{"compound": "ZrIrPt2", "space_group": "P4/mmm", "system": "neutral Zr vacancy, 32-atom cell, from the pure elements", "method": "HSE06", "remark": "doubtful: it includes the strain energy of another functional's geometry", "formation energy [eV]": 6.04}
{"compound": "Hf5N4", "space_group": "#166", "system": "O-on-N substitution (ON) (site 2 of 2), 1 out of 16", "method": "vdW-DF-cx", "remark": "doubtful: it includes the strain energy of another functional's geometry", "substitution energy [eV]": -0.95}